Simulation summary

We ran r2SCAN on Ba3Sn8Bi (No. 156) and found that its plasma energy ħω_p is 2.02 eV, its rms electron group velocity at E_F is 2.74 ×10⁵ m/s and its resistivity–mean free path product (ρλ) is 35.5 ×10⁻¹⁶ Ω m².

We ran r2SCAN+rVV10 on Y6AsTe5 (No. 12) and found that its plasma energy ħω_p is 2.89 eV, its rms electron group velocity at E_F is 4.36 ×10⁵ m/s, its resistivity–mean free path product (ρλ) is 27.5 ×10⁻¹⁶ Ω m², its lowest plasma frequency ω_p is 2.48 eV, its largest principal value of ω_p is 3.24 eV and its ρ_0λ along the best axis is 22.5 ×10⁻¹⁶ Ω m².